breakdown of AlH(CH3)2 already adsorbed on Al/Rh-terminated RhAl(110) into AlH(CH3)* and CH3* was studied in rev-vdW-DF2 (remark: this method missed its lab check; a bond is so stretched that an adsorbate may be little more than its pieces; only an estimate, as no saddle converged), where its transition-state energy relative to the adsorbed reactant equals 0.24 eV.
Within rev-vdW-DF2, SiClI2(ads) → SiI2(ads) + Cl(ads) on CoSi2(110) with mixed Co/Si termination (remark: this method missed its lab check) is found to have a transition-state energy relative to the adsorbed reactant of 0.40 eV.
Within optB88-vdW//rev-vdW-DF2, SiHN(CH3)2(ads) → N(CH3)2(ads) + SiH(ads) on Mo3Si(110) with Si termination (remark: the same calculation in rev-vdW-DF2 missed its lab check) is found to have a transition-state energy relative to the adsorbed reactant of 0.66 eV.
Within rev-vdW-DF2, Si2H6* → SiH3SiH2* + H* on Mo(110) precovered with 10.7 F/nm² (periodic surface cell of 1.12 square nanometres) (remark: this method missed its lab check on clean surfaces' barriers; the layer rearranges into a higher form than its reference, and a lower one may exist; an adsorbed state may be short-lived; it may split as it lands; the layer has a lower arrangement that the search missed) is found to have a transition-state energy relative to the adsorbed reactant of 0.07 eV.
Within r²SCAN+rVV10//rev-vdW-DF2, the reaction Ni(EtCp)* → Ni* + (EtCp)* on Ni-terminated δ-Ni2Si(100) (axes b < a < c) (remark: the same calculation in rev-vdW-DF2 missed its lab check) is found to have a transition-state energy relative to the adsorbed reactant of 0.97 eV.
decomposition of adsorbed CC(C)O to adsorbed CCO and adsorbed atomic carbon on the Ru(10-15) surface was studied in r²SCAN+rVV10//rev-vdW-DF2 (remark: the same calculation in rev-vdW-DF2 missed its lab check), where its transition-state energy relative to the adsorbed reactant equals 0.82 eV.
the splitting of surface-bound HCN into surface-bound CH and one nitrogen adatom on the hafnium/nitrogen-terminated (100) face of HfN was studied in optB88-vdW//rev-vdW-DF2 (remark: the same calculation in rev-vdW-DF2 missed its lab check; the program warned about an electronic state; a much lower path may exist), where its transition-state energy relative to the adsorbed reactant equals 2.55 eV and its transition-state level on the energy profile, with the gas-phase reactant as zero equals 0.62 eV.
the reaction MoHCp2* → MoCp2* + H* on Si-terminated tetragonal MoSi2(112) was studied in optB88-vdW//rev-vdW-DF2 (remark: the same calculation in rev-vdW-DF2 missed its lab check), where its transition-state energy relative to the adsorbed reactant equals 0.36 eV.
Within r²SCAN+rVV10//rev-vdW-DF2, the dissociation of adsorbed CHNH2 to adsorbed NH2 and CH on N-terminated ε-TaN(10-11) (remark: the same calculation in rev-vdW-DF2 missed its lab check) is found to have a transition-state energy relative to the adsorbed reactant of 0.43 eV.
Within RPBE//rev-vdW-DF2, the reaction cyclo[CH(SiH)CHCHCHCH]* → cyclo[CH(Si)CHCHCHCH]* + H* on Si-terminated ZrSi2(021) (axes c < a < b) (remark: the barrier may be too low, as DFT didn't follow the whole path) is found to have a transition-state energy relative to the adsorbed reactant of 0.07 eV.
Within RPBE//rev-vdW-DF2, CH3NH(ads) → CH3N(ads) + H(ads) on NiSi(111) with mixed Ni/Si termination is found to have a transition-state energy relative to the adsorbed reactant of 0.95 eV.
Within optB88-vdW//rev-vdW-DF2, the reaction Si2* → 2 Si* on Si-terminated NbSi2(10-12) (remark: the same calculation in rev-vdW-DF2 missed its lab check; the saddle has no imaginary mode on a rigid slab) is found to have a transition-state energy relative to the adsorbed reactant of 0.59 eV.
AlCl* → Al* + Cl* on W(110) was studied in optB88-vdW//rev-vdW-DF2 (remark: the same calculation in rev-vdW-DF2 missed its lab check; DFT didn't follow the whole path), where its transition-state energy relative to the adsorbed reactant equals 0.47 eV and its transition-state level on the energy profile, with the gas-phase reactant as zero equals -2.28 eV.
C2H4(ads) → CH2CH(ads) + H(ads) on Si-terminated NiSi2(111) was studied in RPBE//rev-vdW-DF2, where its transition-state energy relative to the adsorbed reactant equals 1.53 eV and its transition-state level on the energy profile, with the gas-phase reactant as zero equals 0.96 eV.
Within rev-vdW-DF2, the surface reaction AlHBr2* → AlBr2* + H* on the Al-terminated γ-TiAl(110) surface (remark: this method missed its lab check) is found to have a transition-state energy relative to the adsorbed reactant of 0.12 eV and a transition-state level on the energy profile, with the gas-phase reactant as zero of -1.98 eV.
the reaction Ti(N(CH3)2)(Cp)* → Ti(Cp)* + N(CH3)2* on Al-terminated Al3Ti(110) was studied in optB88-vdW//rev-vdW-DF2 (remark: the same calculation in rev-vdW-DF2 missed its lab check; the program warned about an electronic state), where its transition-state energy relative to the adsorbed reactant equals 0.88 eV.
the reaction Ti(NH2)CpCl3* → TiCpCl3* + NH2* on N/Ti-terminated TiN(100) was studied in rev-vdW-DF2 (remark: this method missed its lab check), where its transition-state energy relative to the adsorbed reactant equals 1.38 eV.
Within r²SCAN+rVV10//rev-vdW-DF2, the elementary step CH2NC(CH3)NC* + * → CHNC(CH3)NC* + H* on Ni(111) (remark: the same calculation in rev-vdW-DF2 missed its lab check) is found to have a transition-state energy relative to the adsorbed reactant of 0.44 eV.
the reaction Cu(cyclo[CCH2CH2CHCHCH2CH2CH])(hfac)* → Cu(hfac)* + cyclo[CCH2CH2CHCHCH2CH2CH]* on Al-terminated θ-CuAl2(001) (hfac: hexafluoroacetylacetonate) was studied in rev-vdW-DF2 (remark: this method missed its lab check; the surface itself rearranges; the saddle has no imaginary mode on a rigid slab), where its transition-state energy relative to the adsorbed reactant equals 1.08 eV.
dissociation of adsorbed cyclo[CCH2CH2CHCHCH2CHCH] into cyclo[CCCH2CH2CHCHCH2CH]* and H* on Rh(211) was studied in r²SCAN+rVV10//rev-vdW-DF2 (remark: the same calculation in rev-vdW-DF2 missed its lab check; the slab's lower magnetic state isn't used), where its transition-state energy relative to the adsorbed reactant equals 0.52 eV.
Within optB88-vdW//rev-vdW-DF2, the reaction acac* → CH3C(O)CHC(CH2)O* + H* on Si-terminated MnP-type RhSi(011) (axes b < a < c) (acac: acetylacetonate) (remark: the same calculation in rev-vdW-DF2 missed its lab check) is found to have a transition-state energy relative to the adsorbed reactant of 0.51 eV.
the transfer of one hydrogen atom from adsorbed CH2CHC to the Mo/N-terminated β-Mo2N(001) surface to leave adsorbed CHCHC was studied in r²SCAN+rVV10//rev-vdW-DF2 (remark: the same calculation in rev-vdW-DF2 missed its lab check; the program warned about an electronic state), where its transition-state energy relative to the adsorbed reactant equals 1.68 eV.
the reaction CH2C(CH)CH2* → CH2C(C)CH2* + H* on Al-terminated RuAl(100) was studied in rev-vdW-DF2 (remark: this method missed its lab check; the barrier may be too low, as DFT didn't follow the whole path), where its transition-state energy relative to the adsorbed reactant equals 1.30 eV.
Within rev-vdW-DF2, the elementary step OC(O)C(O)O* + * → OC(O)CO* + O* on Cu(111) (remark: this method missed its lab check) is found to have a transition-state energy relative to the adsorbed reactant of 1.22 eV.